formula & case & method & remark & result \\
\hline
amorphous oxide with a metal composition of In:Ga:Zn = 5:1:6 & O atom (bonded to 1 In and 3 Zn; 3.10 Å from the defect) at an O vacancy (charge 0; the missing O was bonded to 1 In and 2 Zn; nearest metals In at 1.3 Å, Zn at 1.7 Å, Zn at 2.7 Å, Zn at 2.8 Å and Zn at 3.2 Å) & LAK on r2SCAN geometries & such values missed their lab check; a learned potential made the glass; includes a lasting rearrangement of the glass & ¹⁷O QCC (C_Q) -1.65 MHz \\
amorphous oxide with a metal composition of In:Ga:Zn = 1:4:1 & O atom (bonded to 2 Ga and 1 Zn; to 1 In, 2 Ga and 1 Zn without the defect; 2.62 Å from the defect) at interstitial H (charge -1; as a hydroxyl; nearest metals Ga at 2.5 Å, Zn at 2.7 Å, In at 2.7 Å, Ga at 3.0 Å and In at 3.0 Å) & LAK on r2SCAN geometries & such values missed their lab check; a learned potential made the glass; it may ionize in a larger cell; metals trap two of the electrons, and in HSE06 such forms are almost never as stable as charge +1; includes a lasting rearrangement of the glass & ¹⁷O QCC (C_Q) 5.22 MHz \\
amorphous In-Ga-Zn oxide (In:Ga:Zn = 2:1:3) & O atom (bonded to 2 In and 1 Zn at 1.97 to 2.13 Å), defect-free, quenched sample 6 & r2SCAN with semicore states & such values missed their lab check; a learned potential made the glass & ¹⁷O QCC (C_Q) 5.70 MHz \\
a-In-Ga-O (cation ratio In:Ga = 2:1) & O atom (bonded to 2 In and 2 Ga at 1.89 to 2.49 Å), non-defective cell, melt-quench realization 6 & r2SCAN with semicore states & such values missed their lab check; a learned potential made the glass & ¹⁷O QCC (C_Q) 3.42 MHz \\
a-Ga-Zn-O (cation ratio Ga:Zn = 5:1) & O atom (bonded to 3 Ga; 1.69 Å from the defect) at an O vacancy (charge +2; the missing O was bonded to 2 Ga and 1 Zn; nearest metals Ga at 1.6 Å, Ga at 2.4 Å, Zn at 2.8 Å, Ga at 3.4 Å and Ga at 3.6 Å) & HSE06 on r2SCAN geometries & such values missed their lab check; a learned potential made the glass & ¹⁷O QCC (C_Q) 6.89 MHz \\
amorphous oxide with a metal composition of In:Ga:Zn = 1:1:2 & O atom (bonded to 1 In, 1 Ga and 1 Zn; 2.79 Å from the defect) at an O vacancy with one H 2.1 Å away (charge -1; as H on metal; the missing O was bonded to 2 Ga and 1 Zn; the metals nearest to the vacant site are Ga at 1.4 Å, Ga at 1.4 Å, Zn at 2.1 Å, In at 3.1 Å and Zn at 3.1 Å) & LAK on r2SCAN geometries & such values missed their lab check; a learned potential made the glass; metals trap two of the electrons, and in HSE06 such forms are almost never as stable as charge +1 & ¹⁷O QCC (C_Q) 4.85 MHz \\
a-In-Ga-O (cation ratio In:Ga = 1:2) & O atom (bonded to 3 Ga; 2.98 Å from the defect) at interstitial H (charge +1; as a hydroxyl; nearest metals Ga at 2.5 Å, Ga at 2.6 Å, Ga at 2.8 Å, Ga at 2.9 Å and In at 3.1 Å) & r²SCAN & such values missed their lab check; a learned potential made the glass; includes a lasting rearrangement of the glass & ¹⁷O QCC (C_Q) 5.11 MHz; electric-field-gradient (EFG) asymmetry η 0.40 \\
a-In-Zn-O (cation ratio In:Zn = 2:1) & O atom (neighbours Zn at 1.87 Å (which has 4 O), Zn at 1.90 Å (4 O), Zn at 1.92 Å (4 O); 3.44 Å from the defect) at an O vacancy holding one H (charge -1; as H on metal; the missing O was bonded to 3 In; nearest metals In at 1.8 Å, In at 2.0 Å, In at 3.0 Å, In at 3.5 Å and Zn at 3.5 Å) & r²SCAN & such values missed their lab check; a learned potential made the glass; it may ionize in a larger cell; metals trap two of the electrons, and in HSE06 such forms are almost never as stable as charge +1; includes a lasting rearrangement of the glass & ¹⁷O QCC (C_Q) 4.45 MHz; electric-field-gradient (EFG) asymmetry η 0.63 \\
a-InGaZnO$_4$ & O atom (bonded to 1 In and 3 Zn; 3.52 Å from the defect) at an O vacancy with one H 2.2 Å away (charge -1; as H on metal; the missing O was bonded to 1 In, 1 Ga and 1 Zn; the metals nearest to the vacant site are In at 1.6 Å, Ga at 1.7 Å, Zn at 2.5 Å, Zn at 2.7 Å and Ga at 3.7 Å) & HSE06 on r2SCAN geometries & such values missed their lab check; a learned potential made the glass; metals trap two of the electrons, and in HSE06 such forms are almost never as stable as charge +1 & ¹⁷O QCC (C_Q) 1.54 MHz \\
a-Ga-Zn-O (cation ratio Ga:Zn = 1:1) & O atom (bonded to 1 Ga and 2 Zn; to 1 Ga and 3 Zn without the defect; 2.62 Å from the defect) at an O vacancy (charge +2; the missing O was bonded to 4 Zn; nearest metals Zn at 2.3 Å, Zn at 2.5 Å, Zn at 2.7 Å, Zn at 2.7 Å and Ga at 3.3 Å) & LAK on r2SCAN geometries & such values missed their lab check; a learned potential made the glass & ¹⁷O QCC (C_Q) 3.83 MHz \\
a-Ga-Zn-O (cation ratio Ga:Zn = 2:1) & O atom (bonded to 3 Ga; to 4 Ga without the defect; 3.97 Å from the defect) at an O vacancy holding two H (charge +2; as one H on metal and a hydroxyl; the missing O was bonded to 2 Ga and 1 Zn; nearest metals Ga at 1.7 Å, Zn at 2.0 Å, Ga at 2.5 Å, Zn at 2.9 Å and Ga at 3.1 Å) & LAK on r2SCAN geometries & such values missed their lab check; a learned potential made the glass; includes a lasting rearrangement of the glass & ¹⁷O QCC (C_Q) 5.22 MHz \\
amorphous oxide with a metal composition of In:Ga:Zn = 1:3:2 & O atom (bonded to 3 In and 1 Zn at 1.90 to 2.47 Å), non-defective cell, melt-quench realization 6 & r2SCAN with semicore states & such values missed their lab check; a learned potential made the glass & ¹⁷O QCC (C_Q) -2.25 MHz \\
amorphous Ga-Zn oxide (Ga:Zn = 1:2) & O atom (bonded to 1 Ga and 2 Zn; 2.86 Å from the defect) at an O vacancy holding one H (charge +1; as H on metal; the missing O was bonded to 1 Ga and 3 Zn; nearest metals Zn at 1.8 Å, Zn at 1.9 Å, Zn at 2.8 Å, Ga at 3.0 Å and Zn at 3.2 Å) & LAK on r2SCAN geometries & such values missed their lab check; a learned potential made the glass; includes a lasting rearrangement of the glass & ¹⁷O QCC (C_Q) 4.77 MHz \\
amorphous In-Ga-Zn oxide (In:Ga:Zn = 2:3:1) & O atom (bonded to 2 In and 1 Ga; 3.42 Å from the defect) at interstitial H (charge -1; as H on metal; nearest metals Ga at 1.9 Å, In at 1.9 Å, Ga at 3.0 Å, Ga at 3.2 Å and Ga at 3.3 Å) & r²SCAN & such values missed their lab check; a learned potential made the glass; usually not the lowest form at this charge & ¹⁷O QCC (C_Q) 2.79 MHz; electric-field-gradient (EFG) asymmetry η 0.35 \\
amorphous oxide with a metal composition of In:Ga:Zn = 3:1:1 & O atom (neighbours Zn at 1.89 Å (which has 4 O), In at 2.19 Å (6 O), In at 2.21 Å (5 O), In at 2.27 Å (5 O); 3.0 Å from the defect) at an O vacancy (charge 0; the missing O was bonded to 3 In and 1 Zn; nearest metals In at 2.0 Å, In at 2.1 Å, Zn at 2.5 Å, In at 2.7 Å and Zn at 2.9 Å) & LAK on r2SCAN geometries & such values missed their lab check; a learned potential made the glass; it may ionize in a larger cell; the sign means little, as η is near 1 & ¹⁷O QCC (C_Q) 1.75 MHz; electric-field-gradient (EFG) asymmetry η 0.82 \\
a-Ga$_2$O$_3$ & O atom (bonded to 3 Ga at 1.82 to 1.99 Å), non-defective cell, melt-quench realization 5 & LAK on r2SCAN geometries & such values missed their lab check; a learned potential made the glass & ¹⁷O QCC (C_Q) 5.04 MHz \\
amorphous oxide with a metal composition of In:Ga:Zn = 1:1:4 & O atom (bonded to 1 Ga and 2 Zn; 2.54 Å from the defect) at an O vacancy with one H 3.6 Å away (charge -1; as H on metal; the missing O was bonded to 2 In and 2 Zn; the metals nearest to the vacant site are In at 1.8 Å, In at 2.1 Å, Zn at 2.3 Å, Zn at 2.4 Å and In at 3.5 Å) & r²SCAN & such values missed their lab check; a learned potential made the glass; it may ionize in a larger cell; metals trap two of the electrons, and in HSE06 such forms are almost never as stable as charge +1 & ¹⁷O QCC (C_Q) 4.85 MHz; electric-field-gradient (EFG) asymmetry η 0.09 \\
a-In-Zn-O (cation ratio In:Zn = 1:2) & O atom (bonded to 2 In and 2 Zn; 3.25 Å from the defect) at interstitial H (charge +1; as a hydroxyl; nearest metals Zn at 2.3 Å, In at 2.5 Å, In at 2.6 Å, In at 2.8 Å and In at 2.9 Å) & HSE06 on r2SCAN geometries & such values missed their lab check; a learned potential made the glass & ¹⁷O QCC (C_Q) 0.99 MHz \\
a-In-Ga-O (cation ratio In:Ga = 1:5) & O atom (bonded to 3 Ga; 3.09 Å from the defect) at interstitial H (charge +1; as a hydroxyl; nearest metals Ga at 2.4 Å, Ga at 2.5 Å, Ga at 2.6 Å, Ga at 2.8 Å and Ga at 3.1 Å) & LAK on r2SCAN geometries & such values missed their lab check; a learned potential made the glass; includes a lasting rearrangement of the glass & ¹⁷O QCC (C_Q) 6.77 MHz \\
amorphous oxide with a metal composition of In:Ga:Zn = 1:2:1 & O atom (bonded to 1 In and 2 Ga; 3.86 Å from the defect) at interstitial H (charge -1; as H on metal; nearest metals In at 1.7 Å, Ga at 2.5 Å, Ga at 3.1 Å, Ga at 3.1 Å and In at 3.2 Å) & HSE06 on r2SCAN geometries & such values missed their lab check; a learned potential made the glass; usually not the lowest form at this charge & ¹⁷O QCC (C_Q) 6.02 MHz \\
amorphous oxide with a metal composition of In:Ga:Zn = 3:2:1 & O atom (neighbours Ga at 2.02 Å (which has 4 O), In at 2.17 Å (6 O), In at 2.23 Å (6 O), In at 2.23 Å (5 O); 2.44 Å from the defect) at an O vacancy holding one H (charge +1; as H on metal; the missing O was bonded to 2 In and 1 Ga; nearest metals Ga at 1.8 Å, In at 2.2 Å, In at 2.3 Å, In at 3.6 Å and Ga at 3.7 Å) & r²SCAN & such values missed their lab check; a learned potential made the glass & ¹⁷O QCC (C_Q) 3.16 MHz; electric-field-gradient (EFG) asymmetry η 0.46 \\
amorphous oxide with a metal composition of In:Ga:Zn = 2:1:2 & O atom (bonded to 3 In and 1 Ga at 1.91 to 2.21 Å), non-defective cell, melt-quench realization 7 & r2SCAN with semicore states & such values missed their lab check; a learned potential made the glass & ¹⁷O QCC (C_Q) 1.05 MHz \\
a-In-Ga-O (cation ratio In:Ga = 3:1) & O atom (bonded to 2 In and 1 Ga; 3.10 Å from the defect) at an O vacancy holding one H (charge +1; as H on metal; the missing O was bonded to 3 In; nearest metals In at 2.2 Å, In at 2.5 Å, In at 2.6 Å, In at 2.8 Å and Ga at 3.0 Å) & r²SCAN & such values missed their lab check; a learned potential made the glass & ¹⁷O QCC (C_Q) 6.14 MHz; electric-field-gradient (EFG) asymmetry η 0.20 \\
a-In-Ga-O (cation ratio In:Ga = 1:1) & O atom (bonded to 2 In and 2 Ga at 1.89 to 2.29 Å) (the lower in coupling of 2 such), non-defective cell, melt-quench realization 8 & LAK on r2SCAN geometries & such values missed their lab check; a learned potential made the glass & ¹⁷O QCC (C_Q) -2.36 MHz \\
amorphous Ga-Zn oxide (Ga:Zn = 1:5) & O atom (bonded to 1 Ga and 3 Zn; 3.32 Å from the defect) at interstitial H (charge -1; as a hydroxyl; nearest metals Zn at 2.2 Å, Zn at 2.3 Å, Zn at 2.3 Å, Zn at 2.4 Å and Zn at 2.5 Å) & LAK on r2SCAN geometries & such values missed their lab check; a learned potential made the glass; it may ionize in a larger cell; metals trap two of the electrons, and in HSE06 such forms are almost never as stable as charge +1 & ¹⁷O QCC (C_Q) 3.03 MHz \\
a-In-Zn-O (cation ratio In:Zn = 5:1) & O atom (bonded to 3 In; 3.63 Å from the defect) at an O vacancy (charge 0; the missing O was bonded to 3 In; nearest metals In at 1.8 Å, In at 1.9 Å, In at 2.2 Å, Zn at 3.4 Å and Zn at 3.5 Å) & LAK on r2SCAN geometries & such values missed their lab check; a learned potential made the glass; it may ionize in a larger cell; includes a lasting rearrangement of the glass & ¹⁷O QCC (C_Q) 3.01 MHz \\
amorphous In-Ga-Zn oxide (In:Ga:Zn = 1:3:6) & O atom (bonded to 2 Ga and 1 Zn; 1.67 Å from the defect) at an O vacancy holding one H (charge -1; as H on metal; the missing O was bonded to 2 Ga and 1 Zn; nearest metals Ga at 1.7 Å, Zn at 1.9 Å, Ga at 2.5 Å, Zn at 3.2 Å and Ga at 3.3 Å) & r²SCAN & such values missed their lab check; a learned potential made the glass; it may ionize in a larger cell; metals trap two of the electrons, and in HSE06 such forms are almost never as stable as charge +1 & ¹⁷O QCC (C_Q) 3.32 MHz; electric-field-gradient (EFG) asymmetry η 0.73 \\
amorphous oxide with a metal composition of In:Ga:Zn = 4:1:1 & O atom (bonded to 1 In and 3 Zn; 2.94 Å from the defect) at an O vacancy (charge +2; the missing O was bonded to 2 In and 1 Zn; nearest metals In at 2.3 Å, Zn at 2.4 Å, In at 2.6 Å, Zn at 2.9 Å and In at 3.1 Å) & LAK on r2SCAN geometries & such values missed their lab check; a learned potential made the glass & ¹⁷O QCC (C_Q) -0.81 MHz \\